formula  space group  case  functional  density of states within about 0.4 eV of the Fermi level [states/eV per atom]
Sc2Se  P-3m1, No. 164  O_{i}[0], 27-atom cell  PBEsol  0.968